- chalcopyrite cadmium silicon arsenide, temperature: 300: HSE06 c-axis κl at T = 300 K obtained by solving the BTE at the HSE06 level 7.83 W m⁻¹ K⁻¹